At the BEEF-vdW on rescaled rev-vdW-DF2 geometries level, subsurface interstitial C under the Al-terminated NiAl(100) surface (1.5 C atoms/nm², most stable site 2.15 to 4.3 Å deep) (remark: the same calculation in rev-vdW-DF2 missed its lab check on pure metals) shows a relative energy vs. surface C of 2.86 eV.